Calculated properties

- GePb4C4Sn (space group I-4): AM05+SOC (remark: doubtful: it includes the strain energy of another functional's geometry) formation energy 1.23 eV/atom
- PtTeF2 (space group P2_1/m): SCAN+rVV10 (remark: doubtful: it includes the strain energy of another functional's geometry) formation energy -1.30 eV/atom
- Cr7Ir (space group I4/mmm): r²SCAN+rVV10 (remark: doubtful) formation energy 0.00 eV/atom
- MgSnTe (space group F-43m): r2SCAN formation energy 0.16 eV/atom
- YScSi (space group I4/mmm): HSE06 (remark: doubtful: it includes the strain energy of another functional's geometry) formation energy -0.76 eV/atom
- Rb2Au2HfS4 (space group C222): r2SCAN formation energy -1.12 eV/atom
- ZrNbZn6 (space group P4/mmm): PBEsol formation energy -0.22 eV/atom
- VTiSiGe3 (space group C2): SCAN (remark: doubtful: it includes the strain energy of another functional's geometry) formation energy -0.34 eV/atom
- Ca2MnO3 (space group Immm): rMS-RPBEl (remark: doubtful: it includes the strain energy of another functional's geometry) formation energy -2.35 eV/atom
- HfNb3Ga2N2 (space group P3m1): LDA (remark: doubtful: it includes the strain energy of another functional's geometry) formation energy -1.03 eV/atom
- Ga7PSb6 (space group I-4m2): HSE06 formation energy -0.25 eV/atom
- Cd3Zn2Te5 (space group R3m): OFR2 (remark: doubtful: it includes the strain energy of another functional's geometry) formation energy -0.46 eV/atom
- CuSb2 (space group Pnnm): PET-OMAD-S (machine-learned potential) formation energy 0.06 eV/atom
- Ge2TeS2 (space group Cc): HSE06 formation energy -0.15 eV/atom
- Al3VO4Cl4 (space group Fmm2): r²SCAN+D3(BJ) formation energy -2.56 eV/atom
- Ta2W3IrAl2 (space group P4mm): BLYP (remark: doubtful: it includes the strain energy of another functional's geometry) formation energy -0.14 eV/atom